First-principles data

SrMgAu (space group Pnma, No. 62), (0 1 0) surface, t_film = 8.9 Å by r2SCAN (remark: doubtful) => density of states within about 0.2 eV of the Fermi level 0.528 states/eV per atom
Sr2Ga3 (space group Cmcm, No. 63) by AM05 => computed band gap 0.00 eV